Calculated properties

Crystal, Space group, Case, Functional, Remark, Result
B1 Si2 Ta3 Ti3, P-62m, 1/1 superlattice, LDA, doubtful, "near-Fermi-level density of states (DOS, window half-width ≈ 0.4 eV) 0.685 states/eV per atom"
C3 N3 Nb2 Ta4, P-62m, 1/1 superlattice, PBEsol, -, "near-Fermi-level density of states (DOS, window half-width ≈ 0.4 eV) 0.490 states/eV per atom"
Co1 Mn1 Y1, Imma, -, PBE, -, "near-Fermi-level density of states (DOS, window half-width ≈ 0.4 eV) 1.042 states/eV per atom; spin polarization near EF -9.24 %; maximum local spin moment 2.411 μB"
hexagonal close-packed Pd, -, -, r2SCAN, doubtful, "near-Fermi-level density of states (DOS, window half-width ≈ 0.4 eV) 1.711 states/eV per atom"